Computed values

## tetragonal PbTiO3 (P4mm), Ag substituting for Ti, 1 in 8
DFT-HSE06 results
remark: doubtful: it includes the strain energy of another functional's geometry
ΔE_sub: 12.77 eV

## NbPtSi (Pnma), Cu_Pt center, site fraction 1/8
DFT-r2SCAN results
ΔE_sub: 1.09 eV

## Ca2Cu2PAs (P-6m2)
PET-MAD-S 1.6 (machine-learned potential) results
frequency of the lowest Γ-point optical mode (negative values denote imaginary frequencies): 91.53 cm^-1

## Hf7C3 (R-3m), neutral V_C center (site 2 of 2), 30-atom supercell
HISS results
near-Fermi-level density of states (DOS, window half-width ≈ 0.4 eV): 0.429 states/eV per atom